| crystal | symmetry | case | method | remark | result |
|---|---|---|---|---|---|
| MgHf2Pd9 | #123 | Zn dopant on a Pd site (site 2 of 4), 1 of 18 replaced | HSE06 hybrid DFT | - | density of states within about 0.4 eV of the Fermi energy 0.155 states/eV per atom |
| WMoP2Sb2 | #8 | Te dopant on a Sb site (next to 1 Mo, 1 P and 2 W), 25% Te-doped | revTPSS | - | density of states within about 0.4 eV of the Fermi energy 0.373 states/eV per atom |
| TiTaSb | I4/mmm | neutral Ti vacancy, 30-atom cell | HSE06 hybrid DFT | - | density of states within about 0.4 eV of the Fermi energy 0.470 states/eV per atom |
| Mo3S3Br | #148 | neutral vacant Br site, supercell of 28 atoms | MS0 | - | density of states within about 0.4 eV of the Fermi energy 0.538 states/eV per atom |
| FeCo3Si4 | R3 | Ga substituting for Si (next to 6 Co, 1 Fe and 6 Si), 1 in 16 | HSE06 hybrid DFT | - | density of states within about 0.4 eV of the Fermi energy 0.122 states/eV per atom; spin polarisation in the vicinity of the Fermi level 96.74 %; total magnetization of the cell 11 μ_B; largest on-site spin moment 0.953 μ_B |
| α-tungsten diphosphide | - | - | GGA-PBEsol | doubtful: the average over energy may be far from the value at the Fermi level itself, and can even change the other way | density of states within about 0.4 eV of the Fermi energy 0.305 states/eV per atom |
| Mn3Fe3Pt2Ni2 | #99 | - | TASK | - | density of states within about 0.4 eV of the Fermi energy 0.509 states/eV per atom; spin polarisation in the vicinity of the Fermi level -43.87 %; largest on-site spin moment 4.006 μ_B |
| MgHf3Pd12 | #123 | - | r2SCAN meta-GGA | doubtful | density of states within about 0.4 eV of the Fermi energy 0.356 states/eV per atom |